DFT results

* Hg3 S1 Se2 (P3m1): Stillinger-Weber (force field) lowest Γ-point phonon frequency excluding acoustic modes (imaginary reported as negative) 23.01 cm-1
* LiFeF6 (R-3), +1.8% shear strain between [0001] and [11-20]: r²SCAN lowest Γ-point phonon frequency excluding acoustic modes (imaginary reported as negative) 109.7 cm-1